formula & space group & system & functional & result \\
\hline
BeZnSTe & R3m & (11-20) facet, film thickness 5.9 Å & PBE & calculated min. direct gap 1.411 eV \\
FeCo3 & P4/mmm & - & PBE & net magnetization 1.90 Bohr magnetons per atom \\
Ag & - & (0001)-oriented film, approximately 14 Å thick, with Ti on the outermost Ag sites & vdW-DF-C09 & net magnetization 0.30 Bohr magnetons per atom \\
fcc Ru & - & neutral vacancy, 27-atom simulation cell & PBE & density of electronic states g(E) within roughly 0.4 eV on either side of the Fermi level 1.119 states/eV per atom \\